Simulation summary

According to hybrid DFT (HSE06), the point defect Zn_Si in sinoite (disilicon dinitride oxide) (charge 0, spin 1, about C1 symmetry, nucleus: Si with 1 O at 1.61 Å and 3 N at 1.71 to 1.73 Å, 1.73 Å from the atom with the most spin) has a net spin on the atom (in its Voronoi cell) of -0.002 electrons, a net s spin on the atom (in its PAW sphere) of -0.004 electrons, a net p spin on the atom (in its PAW sphere) of -0.008 electrons and a net d spin on the atom (in its PAW sphere) of 0.003 electrons.